Simulation summary

Compound; Case; Functional; Remark; ⁷¹Ga NMR quadrupolar coupling parameter C_Q [MHz]
melt-quenched amorphous InGaZnO₄ (quench rate 3 K/ps); "Ga atom (bonded to 6 O; 4.00 Å from the defect) at an O vacancy (charge +2; the missing O was bonded to 2 In, 1 Ga and 1 Zn; nearest metals In at 2.0 Å, Zn at 2.1 Å, Ga at 2.3 Å, In at 2.8 Å and In at 2.8 Å)"; HSE06 on r2SCAN geometries; "such values missed their lab check; a learned potential made the glass; includes a lasting rearrangement of the glass"; -14.4
a-Ga₂O₃; "Ga atom (bonded to 4 O; 3.80 Å from the defect) at an O vacancy holding two H (charge +2; as one H on metal and a hydroxyl; the missing O was bonded to 3 Ga; nearest metals Ga at 1.8 Å, Ga at 1.9 Å, Ga at 2.2 Å, Ga at 2.8 Å and Ga at 2.9 Å)"; HSE06 on r2SCAN geometries; "such values missed their lab check; a learned potential made the glass"; -17.2